DFT results

When the reaction In-O-H* + Sn(NMe2)4 → In-O-Sn(NMe2)3* + HNMe2 (next cycle's ligand exchange; following O-H* + InMe3 → O-InMe2* + CH4 and then O-InMe2* + H2O → O-InMe(OH)* + CH4 and then O-InMe(OH)* + H2O → O-In(OH)2* + CH4; the grafted In is bonded to one O and one OH of the surface) on α-cristobalite SiO<sub>2</sub>(101) surface with 4.9 single silanol groups/nm² (1.63 nm² surface cell) is calculated with HSE06-D3(BJ)//r2SCAN+rVV10 (remark: not checked against measurements; the starting surface has a lower form), the E<sub>ads</sub> before reaction (negative = bound) is -2.04 eV, the overall reaction energy ΔE (isolated reactants → isolated products) is -1.51 eV, the final-state energy with the by-product desorbed, referenced to the isolated reactants (best site found) is -1.58 eV, the reaction energy from isolated reactants to adsorbed products (before desorption) is -2.11 eV and the gaseous product desorption energy is 0.60 eV.
When the etch step (*Si)3Si(OH) + HCl(g) → (*Si)3SiCl + H2O(g) (HCl replacing OH) on fully OH-capped Si(111) (1:1 ratio of OH to top-layer Si) (1.15 nm² supercell) is calculated with r2SCAN+rVV10 (remark: not checked against measurements; a proton is already shared or passed in the adsorbed state), the E<sub>ads</sub> of the reactant (negative if bound) is -0.58 eV.
When the etch step (*Ge)GeCl3 + HF(g) → *GeH + GeCl3F(g) (HF breaking the last Ge-Ge back bond) on Ge(111) surface with each topmost Ge atom bonded to one H atom (1.25 nm² supercell) is calculated with r2SCAN+rVV10 (remark: not checked against measurements), the E<sub>ads</sub> of the reactant (negative if bound) is -0.28 eV, the overall reaction energy (isolated reactants to isolated products) is 0.48 eV, the reaction energy from separated reactants to adsorbed products is 0.22 eV and the desorption energy of the gas-phase product is 0.26 eV.
We ran r2SCAN+rVV10 on the reaction N-H* + VO(OiPr)3 → N-VO(OiPr)2* + iPrOH (first ligand exchange) on β-Si3N4(0001) with 6.0 NH2 and 6.0 NH per nm² (1.50 nm² cell) (remark: not checked against measurements) and found that its reactant adsorption energy (negative if bound) is -0.89 eV, its reaction energy ΔE, separated reactants → separated products is -0.10 eV, its reaction energy from separated reactants to adsorbed products, before desorption is -0.56 eV and its product desorption energy is 0.46 eV.